Calculated properties

With SevenNet-l3i5 (machine-learned potential), we obtain for Ir2Pd3 (R-3m) (remark: without LO-TO splitting) a highest optical phonon frequency at Γ of 185 cm-1.